Calculated properties

[r2SCAN ΔSCF on r2SCAN+rVV10 geometries] hydroxylated monoclinic ZrO2(-111), with 4.5 bridging OH per nm², surface Zr atom (bonded to 6 O; 1.8 Å below the adsorbate-free surface's top heavy atom) beside reacted HfCp(NMe2)3 (turned into C11H24HfN3 (with H from the slab, on O)), coverage 0.75 per nm² (remark: its lab check passed, but had no case like this; its calibration, in a metal, may not carry over; other products may be lower; less sure, as electrons probably drifted into a level that the hole pulls down; less sure for a transition metal in a compound): BE(Zr 3d5/2) relative to E_vac of the surface prior to adsorption (single-line experimental calibration) = 186.12 eV